* Ge(100)-(2×1), with one H on each dimer atom, etch step (*Ge)GeBr3 → *GeBr + GeBr2(g) (GeBr2 leaving; once the site has reacted with 2 HBr), 1.28 nm² cell: r2SCAN+rVV10 (remark: the saddle covers only part of the step) Ge-Br distance at the transition state (a bond that the reaction forms) 2.95 Å, scissile Ge–Br bond length in the transition structure 2.56 Å, scissile Ge–Ge bond length in the transition-state geometry 3.01 Å